First-principles data

- Ni6RuPt (P4/mmm, #123): r2SCAN meta-GGA absorptive part of the interband relative permittivity at 0.5 eV 66, absorptive part of the interband relative permittivity at 0.75 eV 52, absorptive part of the interband relative permittivity at 1 eV 47, absorptive part of the interband relative permittivity at 1.25 eV 43, absorptive part of the interband relative permittivity at 1.5 eV 36, absorptive part of the interband relative permittivity at 2 eV 30
- Bi4CuTe7 (P-3m1): r²SCAN+rVV10 absorptive part of the interband relative permittivity at 3 eV 25, absorptive part of the interband relative permittivity at 5 eV 3.4
- La2Rh2Pd (Immm): r2SCAN meta-GGA absorptive part of the interband relative permittivity at 0.5 eV 54, absorptive part of the interband relative permittivity at 0.75 eV 50, absorptive part of the interband relative permittivity at 1 eV 33, absorptive part of the interband relative permittivity at 1.25 eV 20, absorptive part of the interband relative permittivity at 1.5 eV 21, absorptive part of the interband relative permittivity at 2 eV 26
- WMo4 (C2/m, #12): r2SCAN meta-GGA absorptive part of the interband relative permittivity at 3 eV 24, absorptive part of the interband relative permittivity at 5 eV 25
- Sc2AsS (P63/mmc): r2SCAN meta-GGA absorptive part of the interband relative permittivity at 0.5 eV 7.7, absorptive part of the interband relative permittivity at 0.75 eV 17, absorptive part of the interband relative permittivity at 1 eV 13, absorptive part of the interband relative permittivity at 1.25 eV 7.3, absorptive part of the interband relative permittivity at 1.5 eV 6.1, absorptive part of the interband relative permittivity at 2 eV 6.1
- HgPu2O2 (I4/mmm, #139): r2SCAN meta-GGA absorptive part of the interband relative permittivity at 3 eV 3.0, absorptive part of the interband relative permittivity at 5 eV 5.5
- Y2SnSe (I41/amd): r²SCAN+rVV10 absorptive part of the interband relative permittivity at 0.5 eV 18, absorptive part of the interband relative permittivity at 0.75 eV 17, absorptive part of the interband relative permittivity at 1 eV 17, absorptive part of the interband relative permittivity at 1.25 eV 16, absorptive part of the interband relative permittivity at 1.5 eV 14, absorptive part of the interband relative permittivity at 2 eV 12
- Rh3GeB (P4/mbm, #127): r2SCAN meta-GGA absorptive part of the interband relative permittivity at 3 eV 15, absorptive part of the interband relative permittivity at 5 eV 11
- SrPd4Bi (F-43m): r2SCAN meta-GGA absorptive part of the interband relative permittivity at 0.5 eV 111, absorptive part of the interband relative permittivity at 0.75 eV 43, absorptive part of the interband relative permittivity at 1 eV 27, absorptive part of the interband relative permittivity at 1.25 eV 24, absorptive part of the interband relative permittivity at 1.5 eV 22, absorptive part of the interband relative permittivity at 2 eV 17
- Sr2Ag4Zn5 (Fmmm): r2SCAN meta-GGA absorptive part of the interband relative permittivity at 3 eV 5.7, absorptive part of the interband relative permittivity at 5 eV 4.0
- Sc3HfTi2N6 (C2/m, #12): r2SCAN meta-GGA absorptive part of the interband relative permittivity at 3 eV 3.0, absorptive part of the interband relative permittivity at 5 eV 5.9
- Pd3PtCu4 (P4/mmm, #123): r2SCAN meta-GGA absorptive part of the interband relative permittivity at 0.5 eV 36, absorptive part of the interband relative permittivity at 0.75 eV 33, absorptive part of the interband relative permittivity at 1 eV 31, absorptive part of the interband relative permittivity at 1.25 eV 26, absorptive part of the interband relative permittivity at 1.5 eV 21, absorptive part of the interband relative permittivity at 2 eV 15
- CeZn5 (P6/mmm, #191): r2SCAN meta-GGA absorptive part of the interband relative permittivity at 0.5 eV 73, absorptive part of the interband relative permittivity at 0.75 eV 43, absorptive part of the interband relative permittivity at 1 eV 34, absorptive part of the interband relative permittivity at 1.25 eV 33, absorptive part of the interband relative permittivity at 1.5 eV 31, absorptive part of the interband relative permittivity at 2 eV 24
- SrCaCuSb2 (Cmc21, #36): r²SCAN+rVV10 absorptive part of the interband relative permittivity at 0.5 eV 23, absorptive part of the interband relative permittivity at 0.75 eV 16, absorptive part of the interband relative permittivity at 1 eV 9.1, absorptive part of the interband relative permittivity at 1.25 eV 3.8, absorptive part of the interband relative permittivity at 1.5 eV 3.8, absorptive part of the interband relative permittivity at 2 eV 2.9
- PuGa4 (Imma): r2SCAN meta-GGA absorptive part of the interband relative permittivity at 0.5 eV 105, absorptive part of the interband relative permittivity at 0.75 eV 77, absorptive part of the interband relative permittivity at 1 eV 63, absorptive part of the interband relative permittivity at 1.25 eV 56, absorptive part of the interband relative permittivity at 1.5 eV 49, absorptive part of the interband relative permittivity at 2 eV 37
- Sc2Pt3Cu3 (Pmmm, #47): r2SCAN meta-GGA absorptive part of the interband relative permittivity at 3 eV 18, absorptive part of the interband relative permittivity at 5 eV 9.6
- La4PSe3 (I4/mmm, #139): r²SCAN+rVV10 absorptive part of the interband relative permittivity at 0.5 eV 10, absorptive part of the interband relative permittivity at 0.75 eV 2.3, absorptive part of the interband relative permittivity at 1 eV 1.4, absorptive part of the interband relative permittivity at 1.25 eV 0.96, absorptive part of the interband relative permittivity at 1.5 eV 0.95, absorptive part of the interband relative permittivity at 2 eV 1.5
- VMo2Cr (F-43m): r2SCAN meta-GGA absorptive part of the interband relative permittivity at 3 eV 31, absorptive part of the interband relative permittivity at 5 eV 15
- Ca2AuGa4Al3 (P-4m2): r2SCAN meta-GGA absorptive part of the interband relative permittivity at 3 eV 18, absorptive part of the interband relative permittivity at 5 eV 5.5
- Ti4RhIr2 (R-3m, #166): r2SCAN meta-GGA absorptive part of the interband relative permittivity at 0.5 eV 26, absorptive part of the interband relative permittivity at 0.75 eV 30, absorptive part of the interband relative permittivity at 1 eV 28, absorptive part of the interband relative permittivity at 1.25 eV 26, absorptive part of the interband relative permittivity at 1.5 eV 26, absorptive part of the interband relative permittivity at 2 eV 20
- Nb2NiSe5 (Cmcm): r²SCAN+rVV10 absorptive part of the interband relative permittivity at 0.5 eV 16, absorptive part of the interband relative permittivity at 0.75 eV 13, absorptive part of the interband relative permittivity at 1 eV 8.9, absorptive part of the interband relative permittivity at 1.25 eV 10, absorptive part of the interband relative permittivity at 1.5 eV 12, absorptive part of the interband relative permittivity at 2 eV 11
- Ta3Mo (Immm, #71): r2SCAN meta-GGA absorptive part of the interband relative permittivity at 0.5 eV 53, absorptive part of the interband relative permittivity at 0.75 eV 51, absorptive part of the interband relative permittivity at 1 eV 32, absorptive part of the interband relative permittivity at 1.25 eV 31, absorptive part of the interband relative permittivity at 1.5 eV 22, absorptive part of the interband relative permittivity at 2 eV 18
- Sr2Rh3As2 (C2/m, #12): r2SCAN meta-GGA absorptive part of the interband relative permittivity at 0.5 eV 42, absorptive part of the interband relative permittivity at 0.75 eV 31, absorptive part of the interband relative permittivity at 1 eV 25, absorptive part of the interband relative permittivity at 1.25 eV 18, absorptive part of the interband relative permittivity at 1.5 eV 18, absorptive part of the interband relative permittivity at 2 eV 14
- Sc4Pd2CuZn (R-3m, #166): r2SCAN meta-GGA absorptive part of the interband relative permittivity at 3 eV 7.4, absorptive part of the interband relative permittivity at 5 eV 8.9
- LaMg5Ge2 (Immm): r2SCAN meta-GGA absorptive part of the interband relative permittivity at 3 eV 17, absorptive part of the interband relative permittivity at 5 eV 5.0
- RhCuSn4 (I41/amd, #141): r2SCAN meta-GGA absorptive part of the interband relative permittivity at 0.5 eV 66, absorptive part of the interband relative permittivity at 0.75 eV 41, absorptive part of the interband relative permittivity at 1 eV 36, absorptive part of the interband relative permittivity at 1.25 eV 31, absorptive part of the interband relative permittivity at 1.5 eV 33, absorptive part of the interband relative permittivity at 2 eV 32
- Ag4Au5In (P4/mmm, #123): r2SCAN meta-GGA absorptive part of the interband relative permittivity at 3 eV 5.1, absorptive part of the interband relative permittivity at 5 eV 4.1
- SrIr2Zn3 (Cmcm, #63): r2SCAN meta-GGA absorptive part of the interband relative permittivity at 3 eV 7.3, absorptive part of the interband relative permittivity at 5 eV 7.0
- Y5Sn13 (Immm, #71): r2SCAN meta-GGA absorptive part of the interband relative permittivity at 0.5 eV 108, absorptive part of the interband relative permittivity at 0.75 eV 72, absorptive part of the interband relative permittivity at 1 eV 50, absorptive part of the interband relative permittivity at 1.25 eV 39, absorptive part of the interband relative permittivity at 1.5 eV 34, absorptive part of the interband relative permittivity at 2 eV 23
- TaMoSe2S2 (P-6m2): r²SCAN+rVV10 absorptive part of the interband relative permittivity at 3 eV 11, absorptive part of the interband relative permittivity at 5 eV 12
- Zr2Ni3Si5 (Ibam): r2SCAN meta-GGA absorptive part of the interband relative permittivity at 3 eV 17, absorptive part of the interband relative permittivity at 5 eV 12
- TaVGe4 (C2/m, #12): r2SCAN meta-GGA absorptive part of the interband relative permittivity at 3 eV 23, absorptive part of the interband relative permittivity at 5 eV 18